DFT results

In experiments on NiSb (γ, P63/mmc), the formation enthalpy is -66.2 kJ/mol, or -0.343 eV/atom. PBE gives the nickel antimonide NiSb (P6_3/mmc) (started as wurtzite) an energy of formation of 0.05 eV per atom.
GLLB-SC gives B3NP2 (Imm2) (+3% biaxial strain in the (100) plane) a calculated band gap of 0.90 eV.
r2SCAN gives the lanthanum lutetium oxide La3LuO6 (Pm) a density of 7.337 g/cm³, a mean distance to the nearest neighbour of 2.314 Å, a lattice constant a of 6.039 Å, a lattice constant b of 3.901 Å, a lattice constant c of 6.607 Å and a β of the conventional cell of 91.16 °.
MACE-MPA-0 (machine-learned potential) predicts that ZrHfCaBaO6 (I-4) (+1% biaxial strain in the (100) plane) has a volume of 14.4 Å³ per atom.
r2SCAN+D3(BJ)-ATM gives Ga2AsSb (P3m1) a shear modulus (Hill average) of 38.39 GPa, a Young's modulus (Hill average) of 95.54 GPa, an elastic constant C11 of 118.0 GPa, an elastic constant C12 of 38.19 GPa, an elastic constant C13 of 29.54 GPa and an elastic constant C33 of 130.1 GPa.
LDA predicts that GeSiN2O (Cm) (+3% uniaxial strain along [010]) has a calculated smallest direct gap of 3.159 eV.
rSCAN predicts that the scandium indium gallium oxide Sc2InGaO6 (P-3m1) has a calculated smallest direct gap of 2.773 eV.
PBEsol predicts that MnCoNi6 (P4/mmm) (-2% uniaxial strain along [110]) has a lattice constant a of 3.450 Å, a lattice constant c of 7.083 Å, a density of 9.183 g/cm³, a mean distance to the nearest neighbour of 2.415 Å, a shortest distance from Mn to its first shell of neighbours of 2.415 Å and a longest distance from Mn to its first shell of neighbours of 2.499 Å.